## YMgSi2 in Pnma, No. 62
r²SCAN results
plasma energy ħω_p: 3.01 eV
Fermi-surface rms average of vF: 5.29 ×10⁵ m/s
ρ0 × λ: 29.9 ×10⁻¹⁶ Ω m²
ωp,min: 1.88 eV
highest plasma frequency ωp in any direction: 4.37 eV
ρ0λ along the best axis: 15.4 ×10⁻¹⁶ Ω m²

## Ta2Ni3Pd4 in C2/m
r²SCAN results
plasma energy ħω_p: 3.25 eV
Fermi-surface rms average of vF: 3.21 ×10⁵ m/s
ρ0 × λ: 15.8 ×10⁻¹⁶ Ω m²
ωp,min: 2.78 eV
highest plasma frequency ωp in any direction: 3.66 eV
ρ0λ along the best axis: 12.7 ×10⁻¹⁶ Ω m²

## Bi3Se4 in C2/m, No. 12
r²SCAN+rVV10 results
plasma energy ħω_p: 2.79 eV
Fermi-surface rms average of vF: 5.51 ×10⁵ m/s
ρ0 × λ: 36.4 ×10⁻¹⁶ Ω m²
ωp,min: 1.45 eV
highest plasma frequency ωp in any direction: 3.27 eV
ρ0λ along the best axis: 26.2 ×10⁻¹⁶ Ω m²

## HfCrAl6 in P4/mmm, No. 123
r²SCAN results
plasma energy ħω_p: 4.62 eV
Fermi-surface rms average of vF: 7.02 ×10⁵ m/s
ρ0 × λ: 18.4 ×10⁻¹⁶ Ω m²
ωp,min: 4.48 eV
highest plasma frequency ωp in any direction: 4.68 eV
ρ0λ along the best axis: 18.2 ×10⁻¹⁶ Ω m²

## TiRhPdIn in F-43m, No. 216
r²SCAN results
plasma energy ħω_p: 3.75 eV
Fermi-surface rms average of vF: 3.21 ×10⁵ m/s
ρ0 × λ: 11.8 ×10⁻¹⁶ Ω m²

## MgPd6Sn in P4/mmm, No. 123
r²SCAN results
plasma energy ħω_p: 4.51 eV
Fermi-surface rms average of vF: 4.12 ×10⁵ m/s
ρ0 × λ: 11.7 ×10⁻¹⁶ Ω m²
ωp,min: 4.44 eV
highest plasma frequency ωp in any direction: 4.63 eV
ρ0λ along the best axis: 11.7 ×10⁻¹⁶ Ω m²

## CuAuSb3 in P-6c2, No. 188
r²SCAN results
plasma energy ħω_p: 5.84 eV
Fermi-surface rms average of vF: 8.81 ×10⁵ m/s
ρ0 × λ: 13.4 ×10⁻¹⁶ Ω m²
ωp,min: 5.68 eV
highest plasma frequency ωp in any direction: 6.16 eV
ρ0λ along the best axis: 12.1 ×10⁻¹⁶ Ω m²

## Nb12ZnIn3 in Pmmm, No. 47
r²SCAN results
plasma energy ħω_p: 3.11 eV
Fermi-surface rms average of vF: 2.21 ×10⁵ m/s
ρ0 × λ: 12.5 ×10⁻¹⁶ Ω m²
ωp,min: 2.94 eV
highest plasma frequency ωp in any direction: 3.20 eV
ρ0λ along the best axis: 11.9 ×10⁻¹⁶ Ω m²

## Cu3Si (tricopper silicide) in Pmmn, No. 59
r²SCAN results
plasma energy ħω_p: 7.09 eV
Fermi-surface rms average of vF: 9.44 ×10⁵ m/s
ρ0 × λ: 9.52 ×10⁻¹⁶ Ω m²
ωp,min: 6.37 eV
highest plasma frequency ωp in any direction: 7.92 eV
ρ0λ along the best axis: 8.17 ×10⁻¹⁶ Ω m²

## YZn2Ga in Amm2, No. 38
r²SCAN results
plasma energy ħω_p: 3.79 eV
Fermi-surface rms average of vF: 5.76 ×10⁵ m/s
ρ0 × λ: 20.9 ×10⁻¹⁶ Ω m²
ωp,min: 3.26 eV
highest plasma frequency ωp in any direction: 4.21 eV
ρ0λ along the best axis: 16.6 ×10⁻¹⁶ Ω m²

## Ba2AlBiSb in Pmmn, No. 59
r²SCAN+rVV10 results
plasma energy ħω_p: 2.70 eV
Fermi-surface rms average of vF: 5.87 ×10⁵ m/s
ρ0 × λ: 44.4 ×10⁻¹⁶ Ω m²
ωp,min: 0.82 eV
highest plasma frequency ωp in any direction: 4.18 eV
ρ0λ along the best axis: 20.5 ×10⁻¹⁶ Ω m²

## CuPtSe4 in C2/m, No. 12
r²SCAN+rVV10 results
plasma energy ħω_p: 4.30 eV
Fermi-surface rms average of vF: 5.74 ×10⁵ m/s
ρ0 × λ: 16.3 ×10⁻¹⁶ Ω m²
ωp,min: 2.86 eV
highest plasma frequency ωp in any direction: 5.14 eV
ρ0λ along the best axis: 12.2 ×10⁻¹⁶ Ω m²

## MgInAs in R-3m
r²SCAN+rVV10 results
plasma energy ħω_p: 2.44 eV
Fermi-surface rms average of vF: 5.85 ×10⁵ m/s
ρ0 × λ: 49.2 ×10⁻¹⁶ Ω m²
ωp,min: 2.14 eV
highest plasma frequency ωp in any direction: 2.58 eV
ρ0λ along the best axis: 43.8 ×10⁻¹⁶ Ω m²

## CuTiTaS4 in Imma, No. 74
r²SCAN results
plasma energy ħω_p: 2.01 eV
Fermi-surface rms average of vF: 2.48 ×10⁵ m/s
ρ0 × λ: 33.7 ×10⁻¹⁶ Ω m²
ωp,min: 1.63 eV
highest plasma frequency ωp in any direction: 2.21 eV
ρ0λ along the best axis: 29.1 ×10⁻¹⁶ Ω m²

## La2IrAgIn in P21/m, No. 11
r²SCAN results
plasma energy ħω_p: 2.55 eV
Fermi-surface rms average of vF: 3.12 ×10⁵ m/s
ρ0 × λ: 25.8 ×10⁻¹⁶ Ω m²
ωp,min: 1.99 eV
highest plasma frequency ωp in any direction: 3.22 eV
ρ0λ along the best axis: 17.9 ×10⁻¹⁶ Ω m²

## Pu2HCl3 in C2/m, No. 12
r²SCAN+U results
plasma energy ħω_p: 0.46 eV
Fermi-surface rms average of vF: 0.53 ×10⁵ m/s
ρ0 × λ: 134 ×10⁻¹⁶ Ω m²
ωp,min: 0.28 eV
highest plasma frequency ωp in any direction: 0.63 eV
ρ0λ along the best axis: 72.8 ×10⁻¹⁶ Ω m²

## Pd14GaAl in P4/mmm, No. 123
r²SCAN results
plasma energy ħω_p: 4.74 eV
Fermi-surface rms average of vF: 3.57 ×10⁵ m/s
ρ0 × λ: 9.36 ×10⁻¹⁶ Ω m²
ωp,min: 4.39 eV
highest plasma frequency ωp in any direction: 4.90 eV
ρ0λ along the best axis: 8.94 ×10⁻¹⁶ Ω m²

## Ca2TiIr3 in P63/mmc, No. 194
r²SCAN results
plasma energy ħω_p: 3.84 eV
Fermi-surface rms average of vF: 3.58 ×10⁵ m/s
ρ0 × λ: 13.6 ×10⁻¹⁶ Ω m²
ωp,min: 3.59 eV
highest plasma frequency ωp in any direction: 4.30 eV
ρ0λ along the best axis: 11.7 ×10⁻¹⁶ Ω m²

## Ti10GaSb6 in P-31m, No. 162
r²SCAN results
plasma energy ħω_p: 2.03 eV
Fermi-surface rms average of vF: 2.10 ×10⁵ m/s
ρ0 × λ: 28.7 ×10⁻¹⁶ Ω m²
ωp,min: 1.59 eV
highest plasma frequency ωp in any direction: 2.71 eV
ρ0λ along the best axis: 18.0 ×10⁻¹⁶ Ω m²

## La2Pd3Ge5 in Ibam
r²SCAN results
plasma energy ħω_p: 3.07 eV
Fermi-surface rms average of vF: 4.30 ×10⁵ m/s
ρ0 × λ: 25.0 ×10⁻¹⁶ Ω m²
ωp,min: 2.28 eV
highest plasma frequency ωp in any direction: 3.62 eV
ρ0λ along the best axis: 19.3 ×10⁻¹⁶ Ω m²

## TaNiSe2 in P21/c
r²SCAN+rVV10 results
plasma energy ħω_p: 1.76 eV
Fermi-surface rms average of vF: 3.00 ×10⁵ m/s
ρ0 × λ: 50.6 ×10⁻¹⁶ Ω m²
ωp,min: 1.09 eV
highest plasma frequency ωp in any direction: 2.57 eV
ρ0λ along the best axis: 25.4 ×10⁻¹⁶ Ω m²

## MoPd3Cu2 in P4/mmm
r²SCAN results
plasma energy ħω_p: 5.54 eV
Fermi-surface rms average of vF: 5.07 ×10⁵ m/s
ρ0 × λ: 9.29 ×10⁻¹⁶ Ω m²
ωp,min: 5.05 eV
highest plasma frequency ωp in any direction: 5.77 eV
ρ0λ along the best axis: 8.67 ×10⁻¹⁶ Ω m²

## CuAsO3 in R-3
r²SCAN results
plasma energy ħω_p: 0.68 eV
Fermi-surface rms average of vF: 1.56 ×10⁵ m/s
ρ0 × λ: 278 ×10⁻¹⁶ Ω m²
ωp,min: 0.60 eV
highest plasma frequency ωp in any direction: 0.72 eV
ρ0λ along the best axis: 259 ×10⁻¹⁶ Ω m²

## AgSn2Se3S in R-3m, No. 166
r²SCAN+rVV10 results
plasma energy ħω_p: 3.04 eV
Fermi-surface rms average of vF: 4.51 ×10⁵ m/s
ρ0 × λ: 25.3 ×10⁻¹⁶ Ω m²
ωp,min: 2.96 eV
highest plasma frequency ωp in any direction: 3.19 eV
ρ0λ along the best axis: 23.0 ×10⁻¹⁶ Ω m²